Calculations on PaHoN2Se in No. 107 with DFT (r2SCAN) yield an electron effective mass of 1.60 mₑ.
Calculations on the magnesium cadmium selenide MgCdSe2 in No. 115 with r2SCAN+rVV10 yield an electron effective mass of 0.18 mₑ.
With DFT (r2SCAN), we obtain for the thallium palladium sulfide TlPd2S3 in No. 164 a DOS-weighted average of E − E_VBM over occupied S 3p states of -3.14 eV.
Calculations on the scandium iridium oxide Sc3IrO in No. 63 with DFT (r2SCAN) yield a mean Bader charge on scandium atoms of 1.47 e, a mean Bader charge on iridium atoms of -2.78 e and a mean Bader charge on oxygen atoms of -1.53 e.
With r2SCAN+rVV10, we obtain for 237Np Mössbauer spectroscopy of rubidium cerium neptunium telluride Rb4Ce3NpTe8 in No. 166 a Np isomer shift relative to NpAl2 of 25 mm/s.
With DFT (r2SCAN), we obtain for the Au-Ag-In compound Au2AgIn in No. 119 a single-crystal elastic constant C11 of 133 GPa, a single-crystal elastic constant C12 of 118 GPa, a single-crystal elastic constant C13 of 101 GPa, a single-crystal elastic constant C33 of 130 GPa, a single-crystal elastic constant C44 of 27.1 GPa and a single-crystal elastic constant C66 of 41.0 GPa.
With r2SCAN shifted to the HSE06 gap, we obtain for BaLaCuO5B in No. 100 a no(589 nm) of 2.24 and a refractive index for 589 nm light polarised parallel to the c-axis of 1.89.
Calculations on C10H10Br4Cl2N2O2U in No. 2 with r2SCAN+rVV10 yield an average QTAIM atomic volume of N of 12.4 Å³, an average QTAIM atomic volume of H of 5.3 Å³, an average QTAIM atomic volume of U of 16.8 Å³, an average QTAIM atomic volume of C of 10.3 Å³, an average QTAIM atomic volume of O of 17.4 Å³ and an average QTAIM atomic volume of Br of 39.9 Å³.